Relaxed structures from a DFT study of C on P's site at the In core of the 90° Shockley partial in InP (F-43m)

They can include metastable forms and reference structures, such as a clean host or a free molecule. Learned potentials proposed many of the starting structures, and made any amorphous part.

The defect in the dipole's cell (CIn288P287, charge -1), relaxed in r2SCAN:
576
Lattice="20.4103 -20.5032 0.021 22.9027 20.5032 -0.0398 0 0 16.707" pbc="T T T"
P 11.416 -10.654 0.023
P 21.139 -7.263 0.003
P 28.304 -7.271 0.002
In 23.547 -6.4 0.001
In 30.703 -6.438 0.024
In 8.959 -6.345 0.015
P 30.783 -3.869 0.01
P 37.693 -3.933 -0.001
P 8.86 -3.795 0.016
P 23.696 -3.838 -0.002
In 3.971 -2.978 0.006
In 18.932 -2.982 -0.003
P 19.333 -0.446 0.009
In 8.202 0.379 0.035
P 36.875 2.939 -0.009
P 22.06 2.986 -0.006
P 14.966 3.061 0.001
In 17.337 3.871 0.006
In 24.476 3.863 -0.01
P 17.429 6.423 0.009
P 24.595 6.42 -0.004
P 31.882 6.368 0.039
In 19.818 7.269 -0.001
In 27.015 7.27 0.001
In 34.305 7.266 -0.007
P 12.646 9.775 -0.01
P 19.838 9.824 0.005
P 27.054 9.831 -0.006
In 15.039 10.614 0.035
In 22.232 10.689 -0.008
In 29.474 10.696 0.007
P 22.184 13.248 -0.015
P 29.446 13.256 -0.015
In 17.391 14.02 -0.003
In 24.589 14.105 -0.022
In 19.639 17.493 -0.033
P 3.525 -0.442 0.057
In 31.863 3.788 0.113
P 15.006 13.167 0.089
In 33.185 -3.09 0.288
In 14.423 0.547 0.254
P 33.932 -0.616 0.902
P 36.005 -0.628 1.742
In 12.027 0.451 1.81
P 12.77 -3.663 1.931
In 12.671 -6.238 2.045
In 15.298 -2.915 2.04
P 30.049 -0.498 2.007
In 25.377 0.446 1.993
In 40.848 0.45 2.037
P 11.419 2.986 2.048
In 6.765 3.88 2.037
In 9.068 7.268 2.031
In 23.227 17.511 2.047
P 22.839 20.058 2.043
P 17.621 -17.505 2.087
In 20.036 -16.648 2.092
P 19.912 -14.094 2.091
P 27.083 -14.071 2.068
In 15.03 -13.255 2.096
In 22.321 -13.242 2.09
P 15.035 -10.677 2.091
P 22.286 -10.685 2.088
P 29.448 -10.689 2.078
In 31.858 -9.909 2.09
In 17.465 -9.818 2.094
In 24.687 -9.825 2.089
In 10.218 -9.733 2.116
P 31.845 -7.367 2.094
P 17.519 -7.254 2.099
P 24.722 -7.268 2.087
P 10.238 -7.149 2.104
In 19.944 -6.401 2.093
In 27.121 -6.426 2.086
P 27.229 -3.866 2.077
P 5.231 -3.809 2.103
P 20.1 -3.842 2.099
In 36.515 -3.143 2.102
In 22.521 -2.967 2.082
In 29.623 -3.041 2.095
P 22.937 -0.426 2.061
In 4.778 0.429 2.121
In 18.22 0.413 2.13
P 4.391 2.977 2.069
P 18.489 2.97 2.09
P 25.704 2.994 2.064
In 35.543 3.729 2.079
In 20.877 3.845 2.087
In 28.157 3.83 2.073
In 13.774 3.905 2.079
P 35.506 6.326 2.068
P 13.833 6.449 2.088
P 20.998 6.404 2.088
P 28.243 6.398 2.082
In 16.233 7.244 2.098
In 23.396 7.278 2.086
In 30.676 7.254 2.131
P 16.242 9.795 2.118
P 23.436 9.838 2.083
P 30.71 9.835 2.096
In 18.631 10.653 2.095
In 25.847 10.702 2.082
P 18.585 13.208 2.095
P 25.816 13.263 2.07
In 20.971 14.083 2.076
In 28.235 14.137 2.079
P 20.838 16.641 2.056
In 34.225 -6.546 2.223
In 7.665 -2.908 2.164
P 7.218 -0.375 2.242
P 15.851 -0.433 2.171
P 33.031 2.888 2.25
P 34.167 -4.005 2.409
In 32.351 0.419 2.65
C 12.336 -0.388 3.883
In 28.827 0.43 4.039
In 37.085 0.43 3.992
P 13.865 -7.165 4.147
In 11.823 -2.534 4.051
P 26.442 -0.438 4.131
P 39.564 -0.436 4.055
In 1.138 0.433 4.149
P 14.893 2.883 4.127
P 36.847 2.974 4.148
P 7.887 3.096 4.145
In 39.288 3.844 4.129
In 10.277 3.941 4.118
P 10.255 6.484 4.128
P 24.44 16.65 4.139
In 19.64 17.526 4.132
P 21.226 -17.519 4.178
In 23.63 -16.662 4.18
P 16.274 -14.099 4.178
P 23.506 -14.107 4.178
In 25.905 -13.258 4.172
In 18.698 -13.245 4.178
P 11.422 -10.665 4.192
P 18.678 -10.686 4.177
P 25.854 -10.703 4.175
In 28.252 -9.88 4.171
In 21.092 -9.83 4.177
In 13.834 -9.747 4.169
P 21.141 -7.272 4.176
P 28.25 -7.335 4.176
In 30.662 -6.598 4.189
In 16.316 -6.351 4.184
In 23.545 -6.404 4.173
In 9.058 -6.15 4.187
P 30.643 -4.072 4.167
P 37.704 -3.905 4.204
P 16.431 -3.795 4.192
P 23.688 -3.847 4.169
P 9.154 -3.549 4.185
In 3.946 -2.988 4.18
In 18.891 -2.965 4.181
In 26.091 -2.986 4.163
P 3.538 -0.445 4.171
P 19.351 -0.435 4.241
In 14.428 0.271 4.197
In 21.776 0.434 4.182
P 22.079 2.986 4.167
P 29.354 2.951 4.184
In 17.261 3.79 4.164
In 24.495 3.858 4.156
P 17.394 6.361 4.182
P 24.616 6.422 4.165
P 31.879 6.36 4.242
In 19.785 7.233 4.174
In 12.654 7.279 4.172
In 27.034 7.291 4.166
In 34.309 7.252 4.162
P 12.641 9.823 4.176
P 19.823 9.794 4.178
P 27.088 9.861 4.164
In 15.05 10.607 4.213
In 22.218 10.672 4.171
In 29.511 10.762 4.173
P 22.175 13.232 4.163
P 29.535 13.343 4.155
In 17.394 14.04 4.189
In 24.579 14.095 4.156
In 8.413 0.573 4.344
In 31.847 3.78 4.332
P 15.027 13.149 4.265
In 32.928 -3.127 4.489
P 32.253 -0.635 5.128
In 11.011 0.502 5.408
P 30.174 -0.631 5.95
P 36.121 -0.501 6.137
In 40.822 0.435 6.147
In 12.671 -6.24 6.239
P 12.746 -3.659 6.226
In 29.584 -3.127 6.24
In 7.647 -2.907 6.217
In 25.352 0.461 6.249
P 11.434 2.977 6.154
In 13.805 3.836 6.2
In 20.871 3.833 6.249
In 28.124 3.861 6.245
P 13.834 6.4 6.239
In 9.067 7.271 6.227
In 25.847 10.69 6.25
P 25.811 13.25 6.24
In 20.973 14.093 6.248
In 28.229 14.122 6.232
P 20.836 16.654 6.224
In 23.227 17.524 6.225
P 22.851 20.075 6.193
P 17.599 -17.515 6.26
In 20.021 -16.661 6.266
P 19.902 -14.103 6.269
P 27.082 -14.07 6.275
In 22.313 -13.252 6.268
In 15.071 -13.211 6.267
P 22.278 -10.693 6.268
P 29.449 -10.683 6.265
P 15.051 -10.645 6.253
In 31.854 -9.886 6.291
In 17.481 -9.809 6.263
In 24.678 -9.834 6.261
In 10.22 -9.736 6.275
P 17.533 -7.253 6.257
P 24.708 -7.278 6.265
P 31.845 -7.342 6.301
P 10.238 -7.151 6.266
In 27.11 -6.454 6.267
In 19.955 -6.401 6.264
P 27.192 -3.898 6.264
P 5.221 -3.83 6.255
P 20.108 -3.848 6.257
In 22.527 -2.976 6.259
In 36.507 -3.05 6.276
In 15.249 -2.909 6.318
P 7.024 -0.419 6.284
P 22.948 -0.437 6.266
In 4.654 0.426 6.282
In 18.061 0.426 6.29
P 4.383 2.983 6.253
P 18.468 2.97 6.255
P 25.686 3.006 6.255
In 6.763 3.879 6.251
In 35.635 3.852 6.278
P 20.994 6.396 6.259
P 28.233 6.421 6.262
P 35.555 6.412 6.252
In 16.225 7.232 6.269
In 23.396 7.267 6.251
In 30.663 7.282 6.305
P 16.241 9.786 6.298
P 23.435 9.828 6.255
P 30.706 9.855 6.267
In 18.632 10.642 6.266
P 18.595 13.196 6.266
In 34.237 -6.535 6.368
P 15.6 -0.37 6.393
P 33.216 2.944 6.431
P 34.191 -3.988 6.486
In 33.842 0.467 6.822
P 10.633 -0.402 7.912
In 11.284 -2.863 8.23
In 29.123 0.437 8.194
In 37.359 0.407 8.17
In 10.304 3.858 8.248
In 25.898 -13.209 8.348
In 13.84 -9.774 8.344
P 13.887 -7.204 8.309
In 16.334 -6.391 8.349
P 8.865 -3.79 8.348
In 3.98 -2.972 8.349
In 26.101 -2.962 8.345
P 39.745 -0.452 8.279
P 19.335 -0.444 8.332
P 26.638 -0.432 8.264
In 8.247 0.4 8.345
In 21.743 0.439 8.326
P 36.875 2.94 8.345
P 7.934 2.975 8.317
P 22.062 2.988 8.343
P 29.387 2.98 8.312
P 14.987 3.1 8.329
In 17.361 3.89 8.348
In 24.478 3.865 8.341
In 39.292 3.858 8.323
P 10.258 6.416 8.297
P 24.597 6.421 8.347
In 12.655 7.233 8.324
In 19.827 7.277 8.35
In 34.305 7.267 8.343
P 12.648 9.78 8.341
P 27.056 9.833 8.346
In 22.237 10.694 8.343
P 22.188 13.253 8.337
P 29.449 13.261 8.333
In 17.392 14.022 8.35
In 24.594 14.111 8.329
P 24.465 16.667 8.311
In 19.64 17.494 8.321
P 21.221 -17.522 8.355
In 23.622 -16.662 8.36
P 16.278 -14.086 8.359
P 23.511 -14.101 8.357
In 18.702 -13.236 8.36
P 11.416 -10.653 8.369
P 18.675 -10.675 8.358
P 25.874 -10.657 8.352
In 21.091 -9.823 8.357
In 28.278 -9.825 8.351
P 21.139 -7.262 8.358
P 28.304 -7.268 8.358
In 23.548 -6.4 8.356
In 30.703 -6.437 8.378
In 8.962 -6.341 8.36
P 30.782 -3.868 8.364
P 37.694 -3.931 8.352
P 16.495 -3.842 8.353
P 23.696 -3.838 8.352
In 18.932 -2.98 8.352
P 3.554 -0.434 8.408
In 1.126 0.427 8.35
P 17.438 6.437 8.359
P 31.882 6.368 8.39
In 27.016 7.272 8.352
P 19.842 9.831 8.357
In 15.041 10.617 8.385
In 29.475 10.7 8.357
P 15.007 13.169 8.442
In 31.863 3.789 8.465
In 33.184 -3.09 8.642
In 14.55 0.581 8.555
P 33.93 -0.616 9.255
In 12.048 0.581 9.792
P 36.003 -0.628 10.096
P 12.751 -3.705 10.269
In 25.374 0.446 10.345
P 17.623 -17.504 10.441
In 20.039 -16.649 10.445
P 19.913 -14.095 10.445
P 27.086 -14.069 10.42
In 15.028 -13.253 10.448
In 22.322 -13.243 10.445
P 15.032 -10.674 10.44
P 22.286 -10.686 10.442
P 29.451 -10.694 10.431
In 31.86 -9.911 10.443
In 17.463 -9.819 10.448
In 24.687 -9.825 10.444
P 31.846 -7.369 10.448
P 24.722 -7.269 10.442
P 10.234 -7.166 10.449
In 19.942 -6.4 10.446
In 27.122 -6.427 10.443
In 12.675 -6.279 10.376
P 27.229 -3.866 10.432
In 22.522 -2.966 10.436
In 29.624 -3.041 10.449
In 15.278 -2.928 10.413
P 30.048 -0.498 10.361
P 22.931 -0.423 10.412
In 40.853 0.451 10.389
P 4.398 2.973 10.421
P 11.419 3.027 10.359
P 18.498 2.98 10.438
P 25.701 2.994 10.417
In 35.542 3.729 10.432
In 28.155 3.828 10.427
In 6.767 3.884 10.383
In 13.781 3.926 10.4
In 20.888 3.851 10.438
P 35.505 6.326 10.419
P 21.002 6.409 10.441
P 28.24 6.395 10.435
P 13.838 6.465 10.436
In 9.072 7.262 10.379
In 16.241 7.253 10.448
In 23.401 7.281 10.438
P 23.438 9.841 10.435
P 30.706 9.829 10.446
In 18.634 10.657 10.447
In 25.849 10.704 10.433
P 18.587 13.212 10.448
P 25.818 13.265 10.422
In 20.973 14.086 10.428
In 28.236 14.137 10.424
P 20.841 16.643 10.409
In 23.232 17.513 10.398
P 22.847 20.06 10.392
In 10.216 -9.749 10.465
P 17.517 -7.255 10.453
P 5.233 -3.807 10.453
P 20.1 -3.84 10.453
In 36.515 -3.142 10.455
In 7.663 -2.905 10.477
P 15.902 -0.444 10.486
In 4.822 0.428 10.471
In 18.272 0.421 10.465
In 30.674 7.248 10.483
P 16.245 9.802 10.47
In 34.226 -6.546 10.576
P 7.285 -0.363 10.58
P 33.03 2.888 10.603
P 34.167 -4.005 10.763
In 32.35 0.418 11.004
P 12.295 -0.407 12.21
In 37.086 0.43 12.344
In 11.649 -2.876 12.435
P 39.564 -0.436 12.405
In 28.824 0.429 12.393
P 21.231 -17.52 12.532
In 23.636 -16.666 12.534
P 16.272 -14.097 12.531
P 23.509 -14.11 12.532
In 25.908 -13.26 12.527
In 18.697 -13.246 12.531
P 11.42 -10.671 12.545
P 18.676 -10.687 12.53
P 25.856 -10.705 12.529
In 28.256 -9.887 12.526
In 13.833 -9.754 12.523
In 21.091 -9.83 12.53
P 21.14 -7.271 12.529
P 28.251 -7.341 12.531
P 13.859 -7.173 12.502
In 30.662 -6.601 12.543
In 16.311 -6.359 12.538
In 23.544 -6.404 12.527
In 9.035 -6.228 12.542
P 30.642 -4.074 12.521
P 16.43 -3.798 12.547
P 23.689 -3.846 12.522
P 9.068 -3.627 12.544
In 3.949 -2.986 12.532
In 18.895 -2.962 12.534
In 26.092 -2.986 12.517
P 3.555 -0.443 12.513
P 26.438 -0.437 12.485
In 1.148 0.433 12.496
In 21.777 0.435 12.537
P 29.352 2.949 12.538
P 14.913 2.965 12.479
P 22.077 2.987 12.524
P 36.847 2.974 12.501
P 7.879 3.089 12.497
In 17.3 3.821 12.52
In 39.288 3.846 12.481
In 10.269 3.924 12.461
In 24.493 3.856 12.511
P 17.404 6.384 12.536
P 24.612 6.42 12.52
P 10.257 6.47 12.475
In 19.797 7.244 12.528
In 34.307 7.247 12.515
In 12.654 7.274 12.526
In 27.03 7.284 12.52
P 12.641 9.818 12.531
P 19.827 9.803 12.531
P 27.08 9.853 12.517
In 22.222 10.677 12.524
In 29.502 10.74 12.526
P 22.177 13.236 12.516
P 29.511 13.319 12.509
In 17.394 14.04 12.542
In 24.581 14.097 12.509
P 24.443 16.652 12.492
In 19.64 17.526 12.485
P 37.705 -3.905 12.557
P 19.348 -0.43 12.602
In 14.698 0.389 12.559
P 31.877 6.357 12.596
In 15.049 10.605 12.567
P 15.027 13.148 12.619
In 8.385 0.572 12.746
In 31.845 3.778 12.685
In 32.927 -3.128 12.843
P 32.252 -0.636 13.481
In 10.862 0.578 14.069
P 30.172 -0.632 14.303
P 36.121 -0.501 14.489
In 40.821 0.435 14.495
P 11.428 3.04 14.533
P 22.851 20.074 14.537
P 17.599 -17.515 14.612
In 20.021 -16.662 14.617
P 19.902 -14.104 14.621
P 27.084 -14.076 14.629
In 22.313 -13.253 14.62
In 15.069 -13.21 14.622
P 22.277 -10.694 14.62
P 29.452 -10.698 14.619
P 15.048 -10.644 14.612
In 31.854 -9.891 14.646
In 10.218 -9.755 14.634
In 17.479 -9.811 14.616
In 24.678 -9.835 14.614
P 17.53 -7.254 14.61
P 24.708 -7.279 14.618
P 10.232 -7.172 14.629
In 27.11 -6.455 14.619
In 19.953 -6.401 14.617
In 12.672 -6.285 14.618
P 27.192 -3.899 14.617
P 5.204 -3.844 14.613
P 20.11 -3.847 14.609
P 12.738 -3.706 14.62
In 29.584 -3.128 14.594
In 36.507 -3.051 14.629
In 22.529 -2.976 14.612
In 7.621 -2.925 14.617
P 22.942 -0.436 14.625
In 4.63 0.42 14.647
In 25.348 0.46 14.604
P 4.385 2.979 14.61
P 18.466 2.97 14.618
P 25.683 3.005 14.61
In 13.821 3.841 14.593
In 20.87 3.833 14.609
In 6.766 3.874 14.615
In 28.122 3.858 14.6
In 35.635 3.851 14.632
P 13.833 6.403 14.598
P 20.993 6.396 14.615
P 28.23 6.417 14.617
P 35.554 6.412 14.607
In 16.225 7.234 14.629
In 9.075 7.252 14.586
In 23.395 7.264 14.607
P 23.432 9.825 14.61
P 30.701 9.846 14.623
In 18.632 10.642 14.621
In 25.843 10.684 14.606
P 18.594 13.196 14.62
P 25.804 13.243 14.596
In 20.973 14.092 14.602
In 28.22 14.108 14.593
P 20.836 16.653 14.577
In 23.226 17.523 14.578
P 31.845 -7.346 14.655
In 34.236 -6.537 14.723
In 15.243 -2.901 14.657
P 6.996 -0.441 14.665
In 18.08 0.424 14.676
In 30.661 7.274 14.66
P 16.24 9.787 14.653
P 34.191 -3.99 14.84
P 15.615 -0.365 14.804
P 33.215 2.943 14.785
In 33.842 0.466 15.175
P 10.627 -0.39 16.488
In 29.123 0.437 16.547
In 37.36 0.406 16.522
In 11.28 -2.869 16.616
P 39.746 -0.453 16.629
P 26.638 -0.432 16.616
P 21.217 -17.522 16.708
In 23.619 -16.661 16.713
P 16.278 -14.086 16.713
P 23.51 -14.101 16.709
In 18.702 -13.236 16.712
In 25.898 -13.211 16.702
P 18.675 -10.676 16.71
P 25.874 -10.659 16.704
In 13.84 -9.774 16.709
In 21.091 -9.823 16.709
In 28.279 -9.829 16.701
P 13.887 -7.204 16.694
In 16.334 -6.39 16.704
P 16.497 -3.843 16.688
In 26.101 -2.962 16.698
In 1.106 0.426 16.703
In 21.739 0.438 16.691
P 7.93 2.961 16.679
P 29.388 2.979 16.666
In 10.303 3.843 16.659
In 39.291 3.858 16.675
P 10.256 6.405 16.667
In 12.652 7.226 16.688
P 24.457 16.662 16.666
